Computed values

bare (0001)-oriented cobalt surface, surface Co atom (bonded to H and 9 Co; level with the adsorbate-free surface's top heavy atom; one of 2 alike) beside the adsorbed product of the step OH* → O* + H* (earlier: OH is adsorbed alone), adsorbate coverage of 1.19 per nm² / r2SCAN ΔSCF on r2SCAN+rVV10 geometries (remark: its calibration, in a metal, may not carry over; the product may have lower forms; about the mean of a spin-split line) / Co 2p3/2 BE (vs. E<sub>F</sub>, one-point calibration to experiment) 778.31 eV
Ir(111) surface with a 1/4 ML (2×2) oxygen overlayer in fcc hollow sites, Co atom (bonded to 7 C, and to Ir of the surface) of intact adsorbed CoCp(CO)2, adsorbate coverage of 0.98 per nm² / RPBE ΔSCF on r2SCAN+rVV10 geometries (remark: its lab check passed, but had no case like this; its calibration, in a metal, may not carry over; at best metastable, as a reacted form is lower; a bond of the surface opens; less sure for a transition metal in a compound) / Co 2p3/2 BE (vs. E<sub>F</sub>, one-point calibration to experiment) 778.98 eV